Sr2ScMoO6 (strontium scandium molybdenum oxide) (P21/c) by r2SCAN+U shifted to the HSE06 gap -> refractive index in the long-wavelength limit 2.28, ε_inf 5.22, index of refraction n for 589 nm light 1.58, double refraction at long wavelengths 0.061, birefringence Δn at 589 nm 0.509, direct optical absorption onset E_onset at 1 μm⁻¹ 1.76 eV
K3Pm2SmTe6 (potassium promethium samarium telluride) (C2/m) by r2SCAN+rVV10 -> atomic volume 36.3 Å3/atom
YAg2Sb2 (Cmcm) by r2SCAN meta-GGA -> average imaginary part of the interband relative permittivity (800–2500 nm) 26
Ca-Pt-Al compound CaPtAl3 (Pnma) by r2SCAN meta-GGA -> hyperbolic bandwidth 0.00 eV, average imaginary part of the interband relative permittivity (800–2500 nm) 38
Sc2FeCuC (P4/mmm) by r2SCAN meta-GGA -> zz component of the Sc electric-field-gradient tensor in its principal axis system -8.30 ×10²¹ V/m², η of the EFG at Sc 0.24, Sc quadrupolar coupling constant CQ (absolute value) 44.2 MHz, highest zero-field quadrupole resonance frequency of the Sc nuclei 9.41 MHz, zz component of the Fe electric-field-gradient tensor in its principal axis system -12.5 ×10²¹ V/m², η of the EFG at Fe 0.00
Na2Cu2Zr3S8 (sodium copper zirconium sulfide) (C2/m) by r2SCAN meta-GGA -> me* 0.95 m₀
Zr2InAl2 (P4/mbm) by r2SCAN meta-GGA -> resistivity–mean free path product along the worst axis 29.5 ×10⁻¹⁶ Ω m²
HfTi2NiRh2Al3 (Amm2) by r2SCAN meta-GGA (remark: metallic, and in good metals electrons carry most of the heat) -> K/G 2.07, longitudinal speed of sound 6.03 km s⁻¹, shear wave velocity 3.26 km s⁻¹, average acoustic velocity 3.64 km s⁻¹, T_Debye 438 K, minimum lattice contribution to the thermal conductivity 1.1 W/(m K)